Calculated properties

When a Ti(Mg) center in tetragonal magnesium orthogermanate (Mg2GeO4) in I41/amd, tetragonal (sublattice concentration 1/8) is calculated with DD-RSH-CAM (remark: doubtful: the moment doesn't fit the electron count, so bands are partly filled on this k-mesh), the calculated largest eigenvalue gap in the neighborhood of the Fermi level is 2.768 eV, the calculated energy separation between the highest filled and lowest empty states is 0.000 eV, the net magnetic moment of the simulation cell (spin only) is 1.5 μ_B and the largest single-site spin moment (m_max) is 1.234 μ_B. Experiment gives Mg2GeO4 (spinel, Fd-3m) an optical gap of 5.1 eV (film, spectroscopic ellipsometry).
We ran HSE06 on Cu substituting for Ag in SrCaAgBi in F-43m (1 in 8) (remark: doubtful) and found that its calculated largest eigenvalue gap in the neighborhood of the Fermi level is 0.507 eV and its calculated energy separation between the highest filled and lowest empty states is 0.507 eV.
We ran rev-vdW-DF2 on alpha-phosphorus(V) nitride in C2/c, monoclinic and found that its calculated largest eigenvalue gap in the neighborhood of the Fermi level is 3.610 eV and its calculated energy separation between the highest filled and lowest empty states is 3.610 eV. Experiment gives P3N5 (amorphous) an optical gap of 5.1 eV (film, approximate value).
We ran DD-PBE0 on a B(N)⁰ center in hexagonal magnesium boronitride (Mg3BN3) in P63/m, hexagonal (simulation box of 28 atoms) and found that its calculated largest eigenvalue gap in the neighborhood of the Fermi level is 1.659 eV, its calculated energy separation between the highest filled and lowest empty states is 1.659 eV, its net magnetic moment of the simulation cell (spin only) is 2 μ_B and its largest single-site spin moment (m_max) is 0.534 μ_B.
We ran LDA on wolframite-type scandium orthotantalate and found that its calculated largest eigenvalue gap in the neighborhood of the Fermi level is 3.948 eV and its calculated energy separation between the highest filled and lowest empty states is 3.948 eV.
When a neutral Cs vacancy in CsGaBiH in P3m1 (36-atom cell) is calculated with HSE06, the calculated largest eigenvalue gap in the neighborhood of the Fermi level is 0.274 eV and the calculated energy separation between the highest filled and lowest empty states is 0.000 eV.
When Zr substituting for V (site 2 of 2) in SrTa2V2O11 in Cm (1 in 4) is calculated with HSE06, the calculated largest eigenvalue gap in the neighborhood of the Fermi level is 2.684 eV, the calculated energy separation between the highest filled and lowest empty states is 2.684 eV, the net magnetic moment of the simulation cell (spin only) is 1 μ_B and the largest single-site spin moment (m_max) is 0.815 μ_B.
We ran HSE06 on a zinc-for-boron substitution (site 2 of 2) in Al4B3As7 in Imm2 (1 in 6) and found that its calculated largest eigenvalue gap in the neighborhood of the Fermi level is 1.069 eV and its calculated energy separation between the highest filled and lowest empty states is 0.000 eV.